{"formula": "Si2H6(ads) → SiH3SiH2(ads) + H(ads) on Mo(110) at a (CH3)3CN precoverage of 2.9 nm⁻²", "case": "1.75 nm² cell", "xc": "rev-vdW-DF2", "remark": "this method missed its lab check on clean surfaces' barriers; an adsorbed state may be short-lived; the saddle is mainly another motion than the bond's breaking", "reverse reaction barrier with respect to separately adsorbed products [eV]": 2.97}
{"formula": "dissociation of adsorbed CO2 into adsorbed CO and O on O-precovered Ru(10-15) (8.9 O atoms per nm²)", "case": "1.35 nm² cell", "xc": "rev-vdW-DF2", "remark": "this method missed its lab check on clean surfaces' barriers; the layer rearranges into a higher form than its reference, and a lower one may exist; the barrier may be too high, as the path starts above the reactants' lowest state; the search may have missed a lower arrangement of the layer", "reverse reaction barrier with respect to separately adsorbed products [eV]": 0.77}
{"formula": "breakup of surface-bound CNH into adsorbed NH and a C adatom on the (111) face of rhodium already carrying 4.0 carbon atoms per square nanometer", "case": "1.01 nm² cell", "xc": "RPBE//rev-vdW-DF2", "remark": "the layer rearranges into a higher form than its reference, and a lower one may exist; the barrier may be too high, as the path starts above the reactants' lowest state", "reverse reaction barrier with respect to separately adsorbed products [eV]": 1.59}